Computed values

A Zn atom (neighbours O at 1.98, 2.02 and 2.08 Å; H at 1.59 Å; nearest metal Ga at 2.78 Å; 1.59 Å from the defect) at an O vacancy holding two H (charge 0; as two H on metals; the missing O was bonded to 2 In, 1 Ga and 1 Zn; nearest metals Zn at 1.9 Å, In at 2.2 Å, Ga at 2.3 Å, In at 2.6 Å and Zn at 3.1 Å) in amorphous mixed oxide of indium, gallium and zinc in the atomic proportions 2:1:2 was studied in r2SCAN ΔSCF (remark: not checked against measurements; a learned potential made the glass; includes a lasting rearrangement of the glass), where its core-level Zn 2p binding-energy shift (relative to its element's mean in the defect-free film) equals 0.71 eV.

A Zn atom (neighbours O at 1.82, 1.89 and 1.97 Å; nearest metal Ga at 2.81 Å; 2.3 Å from the defect) at an O vacancy (charge +2; the missing O was bonded to 4 Zn; nearest metals Zn at 2.2 Å, Zn at 2.3 Å, Zn at 2.5 Å, Zn at 2.6 Å and Zn at 2.7 Å) in amorphous In-Ga-Zn oxide (In:Ga:Zn = 1:3:6) was studied in HSE06 ΔSCF on r2SCAN geometries (remark: not checked against measurements; a learned potential made the glass; without the cell's charged background, about 0.2 eV higher per unit of positive charge), where its core-level Zn 2p binding-energy shift (relative to its element's mean in the defect-free film) equals 1.23 eV.

Within LAK ΔSCF on r2SCAN geometries, a Zn atom (neighbours O at 1.94, 2.01 and 2.03 Å; H at 1.67 Å; nearest metal In at 2.95 Å; 1.67 Å from the defect) at interstitial H (charge -1; as H on metal; nearest metals Zn at 1.7 Å, In at 2.0 Å, Ga at 2.7 Å, In at 3.2 Å and In at 3.3 Å) in amorphous mixed oxide of indium, gallium and zinc in the atomic proportions 2:1:1 (remark: not checked against measurements; a learned potential made the glass; usually not the lowest form at this charge; without the cell's charged background, about 0.2 eV higher per unit of positive charge) is found to have a core-level Zn 2p binding-energy shift (relative to its element's mean in the defect-free film) of -0.10 eV.

A Zn atom (neighbours O at 1.97, 1.98, 2.11, 2.12 and 2.20 Å; nearest metal Zn at 2.83 Å) in InGaZnO4 with an amorphous structure (defect-free, quenched sample 7) was studied in r2SCAN ΔSCF (remark: not checked against measurements; a learned potential made the glass), where its core-level Zn 2p binding-energy shift (relative to its element's mean in the defect-free film) equals -0.26 eV.

Within HSE06 ΔSCF on r2SCAN geometries, a Zn atom (neighbours O at 1.90, 1.98 and 2.03 Å; H at 1.82 Å; nearest metal Zn at 3.02 Å; 1.82 Å from the defect) at an O vacancy holding one H (charge +1; as H on metal; the missing O was bonded to 2 In and 2 Zn; nearest metals Zn at 1.8 Å, Zn at 1.9 Å, In at 2.0 Å, In at 2.6 Å and In at 3.7 Å) in amorphous mixed oxide of indium, gallium and zinc in the atomic proportions 4:2:3 (remark: not checked against measurements; a learned potential made the glass; without the cell's charged background, about 0.2 eV higher per unit of positive charge) is found to have a core-level Zn 2p binding-energy shift (relative to its element's mean in the defect-free film) of 0.33 eV.

A Zn atom (neighbours O at 1.94, 2.02 and 2.03 Å; H at 1.65 Å; nearest metal Zn at 2.87 Å; 1.65 Å from the defect) at interstitial H (charge -1; as H on metal; nearest metals Zn at 1.7 Å, In at 1.8 Å, Zn at 2.6 Å, Zn at 3.1 Å and Ga at 3.2 Å) in amorphous In-Ga-Zn oxide (In:Ga:Zn = 5:1:3) was studied in HSE06 ΔSCF on r2SCAN geometries (remark: not checked against measurements; a learned potential made the glass; usually not the lowest form at this charge; without the cell's charged background, about 0.2 eV higher per unit of positive charge), where its core-level Zn 2p binding-energy shift (relative to its element's mean in the defect-free film) equals -0.07 eV.

Within r2SCAN ΔSCF, a Zn atom (neighbours O at 2.01, 2.06, 2.06, 2.13 and 2.18 Å; nearest metal Ga at 2.99 Å) in amorphous mixed oxide of indium, gallium and zinc in the atomic proportions 1:1:2 (defect-free, quenched sample 3) (remark: not checked against measurements; a learned potential made the glass) is found to have a core-level Zn 2p binding-energy shift (relative to its element's mean in the defect-free film) of 0.18 eV.

Within r2SCAN ΔSCF, a Zn atom (with a share of the trapped electrons; neighbours O at 1.98, 2.02 and 2.10 Å; nearest metal Ga at 2.47 Å; 1.61 Å from the defect) at an O vacancy holding one H (charge -1; as H on metal; the missing O was bonded to 1 Ga and 3 Zn; nearest metals Ga at 1.6 Å, Zn at 1.6 Å, Ga at 2.0 Å, Ga at 3.2 Å and Ga at 3.3 Å) in amorphous In-Ga-Zn oxide (In:Ga:Zn = 1:3:2) (remark: not checked against measurements; a learned potential made the glass; it may ionize in a larger cell; metals trap two of the electrons, and in HSE06 such forms are almost never as stable as charge +1; without the cell's charged background, about 0.2 eV higher per unit of positive charge) is found to have a core-level Zn 2p binding-energy shift (relative to its element's mean in the defect-free film) of -0.52 eV.

Within HSE06 ΔSCF, a Zn atom (bonded to 4 O at 2.04 to 2.13 Å; 1.9 Å from the defect's centre; 1.6 Å into the amorphous In3GaZn2O8 from the interface) at an O vacancy (charge 0; 1.6 Å into the amorphous In3GaZn2O8 from the interface) in a stack of a-HfO2/a-In3GaZn2O8 stack (remark: atoms' shifts narrowly missed their lab check; one small model of the interface) is found to have a core-level Zn 2p binding-energy shift (relative to the mean line inside the amorphous In3GaZn2O8 without the defect) of -0.11 eV.

Within HSE06 ΔSCF on r2SCAN geometries, a Zn atom (neighbours O at 1.88, 1.95, 1.99 and 2.00 Å; nearest metal Zn at 2.70 Å; 3.9 Å from the defect) at interstitial H (charge +1; as a hydroxyl; nearest metals Zn at 2.5 Å, In at 2.6 Å, Ga at 2.7 Å, In at 2.8 Å and Zn at 2.9 Å) in amorphous mixed oxide of indium, gallium and zinc in the atomic proportions 1:1:4 (remark: not checked against measurements; a learned potential made the glass; without the cell's charged background, about 0.2 eV higher per unit of positive charge) is found to have a core-level Zn 2p binding-energy shift (relative to its element's mean in the defect-free film) of -0.56 eV.

The metal atom (of those within 4 Å) whose 1s level changes most at interstitial H (charge +1) in amorphous mixed oxide of indium, gallium and zinc in the atomic proportions 2:2:1 was studied in LAK ΔSCF on r2SCAN geometries (remark: not checked against measurements; a learned potential made the glass; without the cell's charged background, about 0.2 eV higher per unit of positive charge; some sites include a lasting rearrangement of the glass), where its core-level Zn 2p binding-energy shift (relative to its element's mean in the defect-free film, highest of 10 sites where that is Zn) equals 0.74 eV.

Within HSE06 ΔSCF on r2SCAN geometries, a Zn atom (neighbours O at 1.91, 1.93, 1.98 and 2.03 Å; nearest metal In at 3.05 Å; 2.22 Å from the defect) at interstitial H (charge +1; as a hydroxyl; nearest metals Zn at 2.2 Å, In at 2.6 Å, In at 2.7 Å, In at 2.8 Å and In at 2.9 Å) in amorphous mixed oxide of indium, gallium and zinc in the atomic proportions 10:1:1 (remark: not checked against measurements; a learned potential made the glass; without the cell's charged background, about 0.2 eV higher per unit of positive charge) is found to have a core-level Zn 2p binding-energy shift (relative to its element's mean in the defect-free film) of 0.12 eV.

Within HSE06 ΔSCF on r2SCAN geometries, a Zn atom (with a share of the trapped electrons; neighbours O at 1.99 and 2.01 Å; nearest metal Ga at 2.41 Å; 2.21 Å from the defect) at an O vacancy holding one H (charge -1; as H on metal; the missing O was bonded to 2 Ga and 2 Zn; nearest metals Zn at 1.9 Å, Ga at 2.1 Å, Ga at 2.1 Å, Zn at 2.2 Å and Zn at 3.2 Å) in amorphous gallium zinc oxide with an atomic Ga:Zn ratio of 1:1 (remark: not checked against measurements; a learned potential made the glass; metals trap two of the electrons, and in HSE06 such forms are almost never as stable as charge +1; without the cell's charged background, about 0.2 eV higher per unit of positive charge) is found to have a core-level Zn 2p binding-energy shift (relative to its element's mean in the defect-free film) of 0.21 eV.

A Zn atom (neighbours O at 2.00, 2.01, 2.07, 2.11 and 2.16 Å; nearest metal In at 2.81 Å) in amorphous mixed oxide of indium, gallium and zinc in the atomic proportions 4:1:1 (defect-free, quenched sample 3) was studied in LAK ΔSCF on r2SCAN geometries (remark: not checked against measurements; a learned potential made the glass), where its core-level Zn 2p binding-energy shift (relative to its element's mean in the defect-free film) equals 0.06 eV.

Within r2SCAN ΔSCF on HSE06 geometries, a Zn atom (bonded to 2 O at 1.91 to 1.98 Å and 1 In at 2.76 Å; 1.6 Å from the defect's centre; 3.3 Å into the amorphous InGa3Zn2O8 from the interface) at an O vacancy (charge 0; 2.5 Å into the amorphous InGa3Zn2O8 from the interface) in a stack of a-HfO2/a-InGa3Zn2O8 stack (remark: atoms' shifts narrowly missed their lab check; one small model of the interface) is found to have a core-level Zn 2p binding-energy shift (relative to the mean line inside the amorphous InGa3Zn2O8 without the defect) of 0.22 eV.

Within PBEsol ΔSCF on HSE06 geometries, a Zn atom (bonded to 3 O at 1.86 to 2.05 Å; 2.5 Å from the defect's centre; 1.9 Å into the amorphous In3GaZn2O8 from the interface) at an O vacancy with added F (charge +1; 2.6 Å into the amorphous In3GaZn2O8 from the interface) in a stack of a-Al2O3/a-In3GaZn2O8 stack (remark: atoms' shifts narrowly missed their lab check; one small model of the interface) is found to have a core-level Zn 2p binding-energy shift (relative to the mean line inside the amorphous In3GaZn2O8 without the defect) of 0.70 eV, an initial-state part of the Zn 2p shift (relative to the mean line inside the amorphous In3GaZn2O8 without the defect) of 0.62 eV and a final-state (screening) part of the Zn 2p shift (relative to the mean line inside the amorphous In3GaZn2O8 without the defect) of 0.08 eV.